HSE06 ΔSCF gives an In atom (bonded to 5 O at 2.04 to 2.47 Å and 1 F at 2.19 Å; bonded to the added F; at the interface) at an O vacancy with added 2 F (charge 0; 2.0 Å into the amorphous InGaZnO4 from the interface) in a stack of bilayer model 2 of a-SiO₂ on top of a-InGaZnO₄ (remark: atoms' shifts narrowly missed their lab check; one small model of the interface) an In 3d core-level shift with respect to the mean binding energy in the interior of a-InGaZnO₄ without the defect of 0.35 eV.